Simulation summary

Compound & Case & Method & Remark & Result \\
\hline
OH/H$_{2}$O-terminated AlN(0001) (3:1, one adsorbate on each top Al atom) & F atom (no bond to the surface; accepting 3 H bonds from O) of reacted HF (split into F (with no bond to the surface) and H (on O)), at a coverage of 1.00/nm² & PBEsol ΔSCF on r²SCAN+rVV10 geometries & not checked against measurements; the slab has an unscreened polarization field; the surface is metastable, as it has a lower form; other products may be lower & F 1s XPS chemical shift referenced to the F atom bonded to H in the free HF molecule -5.01 eV \\
hexagonal La$_{2}$O$_{3}$ with a bare (0001) surface & F atom (in F4S; bonded to S; F-S 1.58 Å) of reacted SF6 (split into F4S (on La) and 2 × F (on La)), at a coverage of 0.83/nm² & PBEsol ΔSCF on r²SCAN+rVV10 geometries & not checked against measurements; other products may be lower; a little less sure, as it converged slowly & F 1s XPS chemical shift referenced to the F atom bonded to S in the free SF$_{6}$ molecule -2.17 eV \\
Cl-covered Si(100)-p(2×1) with all dimers doubly occupied (one Cl per dimer Si) & F atom (in F5Ta; bonded to Ta; F-Ta 1.87 Å; one of 3 alike) of reacted TaF5 (turned into ClF5Ta (with Cl from the slab, on Si)), at a coverage of 0.85/nm² & PBEsol ΔSCF on r²SCAN+rVV10 geometries & not checked against measurements; other products may be lower & ΔBE F 1s vs. gaseous TaF$_{5}$ reference averaged over 5 F atoms bonded to Ta -2.44 eV \\
amorphous Si2N2O with 1.7 NH2, 3.4 OH and 3.4 NH per nm² & F atom (bonded to Hf; one of 2 alike) of intact adsorbed HfF4, coverage 0.85 per nm² & r²SCAN ΔSCF on r²SCAN+rVV10 geometries & not checked against measurements; one small patch, and a learned potential made the glass; the surface is metastable, as it has a lower form & F 1s XPS chemical shift referenced to the F atom bonded to Hf in the free HfF$_{4}$ molecule -3.09 eV; initial-state contribution to the F 1s core-level shift relative to F bonded to Hf in gas-phase HfF$_{4}$ -2.04 eV; final-state relaxation contribution to the F 1s chemical shift from fluorine bonded to hafnium in the free HfF$_{4}$ molecule -1.05 eV \\
OH-terminated amorphous Al$_{2}$O$_{3}$ (7.2 OH nm⁻²) & F atom (in ClF; bonded to Cl) of reacted ClF3 (split into ClFO (with O from the slab, with no bond to the surface) and 2 × F (on Al)), at a coverage of 0.90/nm² & PBEsol ΔSCF on r²SCAN+rVV10 geometries & not checked against measurements; one small patch, and a learned potential made the glass; the surface is metastable, as it has a lower form; other products may be lower; less sure, as electrons probably drifted into a level that the hole pulls down & ΔBE F 1s vs. gaseous ClF$_{3}$ reference averaged over 3 F atoms bonded to Cl -2.56 eV \\
monoclinic hafnium oxide & defect pair of a La-on-Hf substitution and a F-on-O substitution, charge 0, on the O site with 3 Hf at 2.04 to 2.14 Å, atom: F with 2 Hf at 2.17 Å, 1 La at 2.46 Å and 6 O at 2.62 to 2.75 Å, part of the defect & HSE06 ΔSCF on r²SCAN geometries & such values missed their lab check, which had only other elements & F 1s core-level binding energy shift relative to substitutional F on the O site in charge state +1 -0.54 eV \\
bare C54-TiSi2(001) & F atom (bonded to Si and Ti of the surface) of reacted SF4 (split into S (on Si and Ti), 3 × F (on Ti) and F (on Si and Ti)), coverage 0.64 per nm² & r²SCAN ΔSCF on r²SCAN+rVV10 geometries & not checked against measurements; the thin slab distorts; the surface is metastable, as it has a lower form; other products may be lower & ΔE$_{B}$(F 1s) + Φ(adsorbate-free surface), relative to the average over 4 F bonded to S in gaseous SF$_{4}$ -5.02 eV; initial-state part of the F 1s shift (relative to F bonded to S in gaseous SF4, a mean over 4 such atoms, after adding the adsorbate-free surface's work function) -1.75 eV; final-state (screening) part of the F 1s shift (relative to F bonded to S in gaseous SF4, a mean over 4 such atoms, after adding the adsorbate-free surface's work function) -3.27 eV \\
bare, unpassivated NiSi(010) (space group No. 62, Pnma setting, b shortest) & F atom (bonded to Ta; F-Ta 1.84 Å) of intact adsorbed TaF5, at a coverage of 0.89/nm² & RPBE ΔSCF on r²SCAN+rVV10 geometries & not checked against measurements; the thin slab distorts; the surface is metastable, as it has a lower form; partly dissociated, with a bond stretched by over 18%; at best metastable, as a reacted form is lower & ΔE$_{B}$(F 1s) + Φ(adsorbate-free surface), relative to the average over 5 F bonded to Ta in gaseous TaF$_{5}$ -2.72 eV \\